When F trapped at a vacancy of Al in ScAl (Pm-3m) (F next to 1 Al and 4 Sc, including the vacancy's formation, F taken from HF with release of H2, removed Al referred to the pure element) is calculated with PBEsol on rescaled r2SCAN geometries (remark: not checked against measurements), the solution energy (without zero-point energy) is 0.14 eV and the solution energy (with zero-point energy from r2SCAN) is 0.07 eV.

When an added Be atom in a-Al2O3 (defect charge 0, energetically preferred site of each cell, arithmetic mean over cells) is calculated with PBEsol on r2SCAN geometries (remark: not checked against measurements; a learned potential made the glass; charge or spin leaves the guest in some cells), the solution energy (against bulk Be) is 0.45 eV and the solution energy (against a free Be atom) is -3.54 eV.

We ran rev-vdW-DF2 on r2SCAN+rVV10 geometries on one H2 molecule in BSG (Si30B8O72, B:Si = 4:15) (most stable location in one simulation box, center-to-nearest-atom distance in undisturbed glass: 2.98 Å, shortest contact: H···O 2.68 Å) (remark: not checked against measurements; the glass is a bond-switching model) and found that its solution energy (from the free gas, negative if bound) is -0.14 eV.

We ran r2SCAN+rVV10 on r2SCAN geometries on an added Ba atom in a-Si3N4 (defect charge 0, energetically preferred site of each cell, arithmetic mean over cells) (remark: not checked against measurements; a learned potential made the glass; the guest binds to a flaw of the glass in some cells) and found that its solution energy (against bulk Ba) is -2.25 eV and its solution energy (against a free Ba atom) is -4.45 eV.

When F trapped at a vacancy of Al in CuAl2 (I4/mcm) (F next to 2 Al, including the vacancy's formation, F taken from F2 gas, removed Al referred to the pure element) is calculated with RPBE on rescaled r2SCAN geometries (remark: not checked against measurements), the solution energy (without zero-point energy) is -1.99 eV and the solution energy (with zero-point energy from r2SCAN) is -1.97 eV.

We ran RPBE on rescaled r2SCAN geometries on interstitial Cl in Pd (Fm-3m) (most stable site, Cl next to 6 Pd, Cl taken from HCl with release of H2) (remark: not checked against measurements; run without spin, though r2SCAN would give the crystal moments) and found that its solution energy (without zero-point energy) is 4.27 eV and its solution energy (with zero-point energy from r2SCAN) is 4.29 eV.

We ran r2SCAN on an added Ag atom in a-SiO2 (net charge -1, Fermi energy at midgap, cell average over ground-state sites) (remark: not checked against measurements; a learned potential made the glass) and found that its solution energy (against bulk Ag) is 4.43 eV and its solution energy (against a free Ag atom) is 1.56 eV.

When an extra Nb atom in amorphous Ru50Ta50 (relaxed from the largest voids, mean over sites) is calculated with PBEsol on r2SCAN geometries (remark: not checked against measurements; a learned potential made the glass), the solution energy (against bulk Nb) is 0.68 eV.

When an added Ta atom in a-TiN (atom relaxed after insertion at the largest voids, unweighted mean over sites) is calculated with PBEsol on r2SCAN geometries (remark: not checked against measurements; a learned potential made the glass), the solution energy (against bulk Ta) is -0.58 eV.

When the point defect Pt_{Si} in molybdenum silicide (MoSi2) (I4/mmm, #139) (Δμi ≤ 0 and vacancy E_f ≥ 0 as the only bounds on the rich limits, no limits from other compounds) is calculated with RPBE on r2SCAN geometries (remark: not checked against measurements; may not be converged with the cell's size), the solution energy (Mo-rich, Pt from bulk Pt) is 1.36 eV and the solution energy (Si-rich, Pt from bulk Pt) is 2.05 eV.

When Ru interstitial in carbon-doped oxide (SiCOH) with CH3:Si = 2:3 (net charge +2, Fermi energy at midgap, cell average over ground-state sites) is calculated with r2SCAN+rVV10 on r2SCAN geometries (remark: not checked against measurements; the glass is a bond-switching model), the solution energy (against bulk Ru) is 6.96 eV and the solution energy (against a free Ru atom) is 0.29 eV.

When the point defect W_{Al} in Al3Sc intermetallic (Pm-3m, #221) (Δμi ≤ 0 and vacancy E_f ≥ 0 as the only bounds on the rich limits, no limits from other compounds) is calculated with r2SCAN (remark: not checked against measurements), the solution energy (Al-rich, W from bulk W) is 1.32 eV and the solution energy (Sc-rich, W from bulk W) is 0.67 eV.